Simulation summary

With r²SCAN, we obtain for an O atom (bonded to 1 In and 2 Ga; 3.24 Å from the defect) at interstitial H (charge -1; as a hydroxyl; nearest metals Ga at 2.3 Å, Ga at 2.8 Å, In at 3.3 Å, In at 3.3 Å and In at 3.6 Å) in a-InGaZnO4 cooled at a rate of 270 × 10¹² K/s (remark: not checked against measurements; a learned potential made the glass; metals trap two of the electrons, and in HSE06 such forms are almost never as stable as charge +1; without the cell's charged background, about 0.2 eV higher per unit of positive charge; with the core hole its sign may differ) an initial-state O 1s core-level binding energy shift relative to the O average in the defect-free film of 0.75 eV and an initial-state O 1s core-level binding energy shift relative to the same atom in the defect-free structure of -0.08 eV.